Computed values

rhombohedral ScAlO3 (scandium orthoaluminate) (R-3), (11-20) slab, film 7.6 angstroms in thickness / GGA-PBE / calculated band gap 3.40 eV
tetragonal Sr2RuNbO6 (I4/m) / RPBE / net spin moment 0.10 Bohr magnetons per atom
rhombohedral NbRe3S4Te4 (R3m), neutral Te vacancy (V_Te) (next to 3 Re), pure-element reservoirs, 24-atom supercell / PET-OMat-S (machine-learned potential) / formation enthalpy 2.82 eV
monoclinic IrPtSi2 (P21/m) / MACE-MPA-0 (machine-learned potential) / cell volume per atom 14.9 Å³/atom
tetragonal Ga4AlPAs4 (I-4m2) / GGA-PBEsol / effective mass of electrons 0.06 m0
Heusler MnNi2Sn(110) slab, film 8.4 angstroms in thickness / PET-OMat-S (machine-learned potential) / γ_surf 1.28 J m⁻²
MnSb, (11-20) film, about 8 Å thick, with Ni for the outermost Mn / GGA-PBEsol / net spin moment 0.57 Bohr magnetons per atom
monoclinic WMoS2Te2 (Cm) / rev-vdW-DF2 / heat of formation -0.55 eV/atom
tetragonal Ta2WRu (P4/mmm) / r²SCAN / DOS near EF (about ±0.4 eV) 0.463 states/eV per atom
monoclinic ScB7N8 (Cm), neutral N vacancy (V_N) (site 7 of 8), pure-element reservoirs, 48-atom supercell / GGA-PBE (remark: doubtful: it includes the strain energy of another functional's geometry) / formation enthalpy 7.95 eV
Ga3Te2Se, neutral Ga antisite on the Te site (Ga_Te) (site 1 of 4) in a sheet, 36-atom host supercell / GGA-PBEsol (remark: doubtful) / WF 4.74 eV
tetragonal barium iron arsenide (I4/mmm), neutral Ba vacancy (V_Ba), 25-atom host supercell / GGA-PBE (remark: doubtful) / DOS near EF (about ±0.4 eV) 0.872 states/eV per atom
zinc-blende InAs (F-43m) / GGA-PBE / a-axis length 6.190 angstrom / mass per unit volume 5.313 g/cm3 / mean distance to the closest neighbouring atom 2.680 angstrom / shortest interatomic contact 2.680 angstrom [experimental value: a = 6.058 Å (cubic), density = 5.7 g/cm³ (zincblende, 298 K)]
tetragonal ZnIn2 (I4/mcm) / GGA-PBEsol / DOS near EF (about ±0.2 eV) 0.398 states/eV per atom
trigonal CrNiTe2(11-20) slab (P-3m1), film 4.0 angstroms in thickness / GGA-PBE (remark: doubtful) / WF 4.61 eV
tetragonal tungstic oxide(100) slab (P4/ncc), film 10.7 angstroms in thickness / PET-OMat-S (machine-learned potential) (remark: doubtful) / γ_surf 0.91 J m⁻²
CuZnO2, (110)-oriented film, film thickness ca. 8 Å, Miller indices {110} in the underlying tetragonal lattice, Mg substitution at the outermost Cu positions / HSE03 / ionization potential 5.75 eV
MgZn5O6 (C2), (100) surface, 14.5 Å film / GGA-PBEsol / γ_surf 1.06 J m⁻²
GaAl5PSb3As2 (Pm) / r2SCAN+D3(BJ) (remark: doubtful: it includes the strain energy of another functional's geometry) / heat of formation -0.37 eV/atom
tetragonal Ga4AlP2As3(100) slab (I-4m2), film 7.9 angstroms in thickness / GGA-PBE / electron affinity 4.09 eV
ScZnAlO4 (Imma) / DFT-LDA / heat of formation -3.12 eV/atom
monoclinic Y2ScInGa2N6 (Cm) / r²SCAN / mass per unit volume 6.335 g/cm3 / mean distance to the closest neighbouring atom 2.164 angstrom / a-axis length 16.59 angstrom / b 3.231 angstrom / cell length c 5.764 angstrom / interaxial angle β in the conventional cell 107.9 deg
orthorhombic chromium monoboride(001) slab, film 14.5 angstroms in thickness / r²SCAN (remark: doubtful: it includes the strain energy of another functional's geometry) / γ_surf 3.68 J m⁻²
tetragonal LiInTe2 (lithium indium ditelluride) (P4/mmm), neutral Te vacancy (V_Te) (next to 4 In and 2 Li), 32-atom host supercell / PW91 (remark: doubtful) / DOS near EF (about ±0.4 eV) 0.391 states/eV per atom